r2SCAN+rVV10 run on ilmenite-type TiSnO3 (No. 148) finished: ¹¹⁹Sn quadrupole splitting = 1.71 mm/s
r2SCAN+rVV10 run on Gd2SnS2I4 (No. 164) finished: ¹¹⁹Sn quadrupole splitting = 0.06 mm/s
r2SCAN+rVV10 run on Sn(SO4)Br2 (No. 2) finished: ¹¹⁹Sn quadrupole splitting = 2.23 mm/s